First-principles data

At the r2SCAN level, a dilute Cu dopant in CsCl-type TiFe shows a Fe-site substitutional solution enthalpy of Cu of 0.33 eV, a solution energy of Cu on the Fe site at saturation of 0.62 eV, a change in supercell volume on replacing one iron atom with copper of 2.9 Å^3 and a binding energy E<sub>bind</sub> of the Cu–vacancy pair (Cu on the Fe sublattice) of 0.02 eV.